First-principles data

Compound & Space group & Case & Theory & Result \\
\hline
rhombohedral SrZr$_3$N$_4$ & R$\bar{3}$m, rhombohedral & - & r2SCAN, from the Fermi surface & mean plasma frequency 4.58 eV \\
rhombohedral LiBa$_5$Nb$_4$O$_{15}$ & R$\bar{3}$m, rhombohedral & - & r2SCAN & largest atom-resolved magnetic moment 0.21 μ_B; magnetization 0.03 T; magnitude of the spin polarization at the Fermi level 66 % \\
monoclinic Li$_2$In$_5$ & C2/m, monoclinic & (112) facet & r2SCAN & work function φ 3.81 eV \\
cubic La$_3$SnN & Pm$\bar{3}$m, cubic & - & r2SCAN & enthalpy of formation -1.15 eV per atom \\
NdBO3 & P-1 & - & r2SCAN & phonon thermal conductivity κ$_{ph}$ in the direction where it is highest, from the Boltzmann equation with r2SCAN at room temperature 3.31 W/m-K \\
orthorhombic Ti$_2$Sn$_3$O$_{10}$ & Cmm2, orthorhombic & - & r2SCAN & density ρ 5.93 g/cc; E$_{compound}$ − E$_{competing}$ phases 32 meV per atom; cohesive energy of the solid 5.59 eV per atom \\
NaNd(CO3)2 & Pmc21 & - & r2SCAN+rVV10 & bulk modulus 88 GPa \\
WAlSi & Fdd2 & - & r2SCAN & net magnetic moment μ 0.00 Bohr magnetons per atom \\
orthorhombic CaO$_3$ & Aea2, orthorhombic & - & HSE06 & net magnetic moment μ 0.00 Bohr magnetons per atom \\
rhombohedral Ba$_4$SI$_3$ & R$\bar{3}$m, rhombohedral & - & r2SCAN+rVV10, from the optical spectrum & intraband plasma energy ħω_p 3.27 eV \\
monoclinic YSb$_3$Se$_6$ & P2$_1$/m, monoclinic & (10$\bar{2}$) facet & r2SCAN+rVV10 & surface energy σ 0.28 J m⁻² \\
rhombohedral Pd$_3$Pb$_2$S$_2$ & R$\bar{3}$m, rhombohedral & (01$\bar{1}$5) facet & r2SCAN+rVV10 & surface energy σ 0.80 J m⁻² \\